According to G0W0 from r²SCAN, with spin-orbit coupling where it matters, at 300 K, hexagonal WTeSe (P63mc, #186) has a density-of-states mass of the electrons by G0W0 of 1.31 mₑ. According to HSE06, rhombohedral AgPa3N4SeS (R3m, #160) has a calculated band gap of 2.19 eV. At the PBE0 level, orthorhombic InAlF4 (Ima2, #46) shows a calculated band gap of 3.77 eV. At the r2SCAN level, orthorhombic GeO (germanium(II) oxide) (P212121, #19) shows a lattice thermal conductivity along a at 300 K by the Boltzmann equation in r2SCAN of 2.75 W/(m K), a lattice thermal conductivity along b at 300 K by the Boltzmann equation in r2SCAN of 2.59 W/(m K), a lattice thermal conductivity along c at 300 K by the Boltzmann equation in r2SCAN of 2.58 W/(m K), a free path beyond which half of the heat is carried at 300 K by the Boltzmann equation in r2SCAN of 18.0 nm, a mean lattice thermal conductivity with one isotope of each element at 300 K by the Boltzmann equation in r2SCAN of 2.68 W/(m K) and a share of the heat-carrying phonons' scattering that is by four-phonon collisions at 300 K by the Boltzmann equation in r2SCAN of 6.1 %. At the r2SCAN level, Cs8Po (I4/m) (wavelength: 555, thickness: 200) shows a redness a* of 20, a yellowness b* of 12, a chroma C* of 24, a share of sunlight that a flat surface absorbs of 66 %, a transmittance of daylight through a film 200 nm thick of 12 % and a width of the hyperbolic range of photon energy of 0.00 eV. According to r2SCAN, tetragonal Li6Cd5SnSb4 (I-4, #82) has an energy of formation of -0.45 eV/atom. According to DD-r²SCANH with spin-orbit coupling, hexagonal LiNbO2 (lithium niobite) (P63/mmc, #194) has an excess of the least direct gap over the band gap by DD-r2SCANH of 0.00 eV. According to an index that was given by hand, fluorite-type cobalt disilicide (gap: HSE06) (remark: with an index that was given by hand) has a mask's difference in best focus between two pitches of 6.5 nm, a thickness for an optical density of 3 at 193 nm of 51 nm, a contrast of the mask's dense lines of 98.5 %, a film's refractive index n at 193 nm of 2.77 and a film's extinction coefficient k at 193 nm of 2.00. According to HSE06, rhombohedral NaTa3Ir3CuSnGeSb2 (R3m, #160) has a lattice thermal conductivity in its best direction at 300 K by the Boltzmann equation in HSE06 of 10.50 W/(m K). At the Boltzmann equation in PET-MAD, on a structure that the potential relaxed and DFT didn't level, LiLa2VO6 (P-1) (temperature: 300) shows a mean lattice thermal conductivity at 300 K by the Boltzmann equation in a learned potential of 3.56 W/(m K), a lattice thermal conductivity in its best direction at 300 K by the Boltzmann equation in a learned potential of 4.73 W/(m K), a lattice thermal conductivity in its worst direction at 300 K by the Boltzmann equation in a learned potential of 1.79 W/(m K), a ratio of the best direction's lattice thermal conductivity to the worst's at 300 K by the Boltzmann equation in a learned potential of 2.65, a mean lattice thermal conductivity with one isotope of each element at 300 K by the Boltzmann equation in a learned potential of 3.57 W/(m K) and a mean width of the phonons, as a share of their frequency, at 300 K by the Boltzmann equation in a learned potential of 2.29 %. At the r²SCAN, from the optical spectrum level, rhombohedral Sc20Zr7N26 (R-3m, #166) shows a plasma energy of the free electrons of 3.68 eV. At the r2SCAN level, rhombohedral BiGaO3 (R3c, #161) shows a bulk modulus of 117 GPa.